Calculations on ThMoSi2 in Cmcm with r2SCAN meta-GGA yield a largest atom-resolved magnetic moment of 0.43 Bohr magnetons, a μ0M of 0.00 T, an unsigned degree of spin polarisation at EF of 0.00 % and an energy gain of the FM state over the most stable alternative spin configuration of -10 meV per magnetic atom. With r²SCAN+rVV10, we obtain for RuNdCa2O6 in Pc, No. 7 a direction-averaged CLTE at 300 K (full QHA with r2SCAN) of 8.4 ×10⁻⁶ K⁻¹ and a proportion of the positive part of the thermal expansion coefficient α at 300 K cancelled by phonons with Grüneisen parameter γ < 0, from the r2SCAN functional of 0.00 %. With diffusion Monte Carlo on cohesion (with LDA's fixed nodes), we obtain for sodium telluride in Fm-3m, No. 225 an atomisation energy per atom calculated with diffusion QMC of 2.70 eV/atom. As measured, it has a cohesive energy of 2.52 eV per atom (heats of formation). Calculations on CoDy3O6 in Cmc2_1, No. 36 with r²SCAN+U (remark: 4f levels left out) yield a calculated min. direct gap of 1.97 eV. With r²SCAN+rVV10, we obtain for a (001) slab of HgAg2SiTe3Se in Cm, No. 8 a surface energy γ of 0.35 J/m^2. Calculations on SrLi2SiSe4 in I-42m, No. 121 with r2SCAN meta-GGA yield a density of 3.90 g/cm³, an E_hull (compound itself excluded from the hull) of -22 meV per atom and a cohesive energy of 3.86 eV/atom. Calculations on Y2AsS in R-3m, No. 166 with r2SCAN meta-GGA yield a ΔHf of -2.07 eV/atom. Calculations on monoclinic potassium hexachlorotellurate with HSE06 hybrid DFT yield a calculated energy band gap of 3.43 eV. With the RPA on the spins' coupling (on r²SCAN+U's orbitals), we obtain for AgFeSe2O8 in C2/m, No. 12 a FM stabilisation energy in the random-phase approximation (RPA) of -7 meV per magnetic atom. Calculations on a (101) slab of Zn4NiZr in Pmma, No. 51 (without spin polarization) with r2SCAN meta-GGA yield a surface energy γ of 1.58 J/m^2. Calculations on K2NiF4-type Ba2RuO4 in I4/mmm with r2SCAN meta-GGA (remark: the magnetic order is undecided) yield a net magnetic moment μ of 0.29 μ_B/atom. Calculations on Mn2Pd4InSb in R-3m with r2SCAN meta-GGA yield an average volume per atom of 16.4 Å³ per atom. With HSE06 hybrid DFT, we obtain for FeYH4 in Cmcm, No. 63 a calculated energy band gap of 0.14 eV. With r2SCAN meta-GGA, we obtain for FePt6Zn in P4/mmm a calculated energy band gap of 0.00 eV. Calculations on (C4H6O4)(CH4ON2) in C2/c, No. 15 with r²SCAN+rVV10 yield a net magnetic moment μ of 0.00 μ_B/atom. Calculations on Al2SiS in I-42d, No. 122 with a fit to the RPA's screening (on r²SCAN's bands) yield an inverse screening length of 1.18 Å⁻¹.